Computed values

GGA-PBEsol gives Si diffusion along the Σ3 (112)[1-10] symmetric tilt grain boundary in fcc Al (remark: the same calculation in r2SCAN missed its lab check) a segregation energy relative to the most stable site in bulk Al (negative = favourable) of -0.16 eV.